First-principles data

ScCr2Ge2 (P2/c); GGA-PBE; formation energy: -0.25 eV/atom
ordered Ge0.0625Si0.9375 (Amm2, #38); r²SCAN; lattice constant a: 7.717 Å; lattice constant b: 7.711 Å; lattice constant c: 10.89 Å; density: 2.530 g/cm³; mean distance to the nearest neighbour: 2.355 Å; shortest distance from Ge to its first shell of neighbours: 2.391 Å